Computed values

HSE06 predicts that a neutral Se interstitial in Hf2Se3 in P21/m (30-atom cell) has a calculated energy gap between occupied and unoccupied states of 0.000 eV.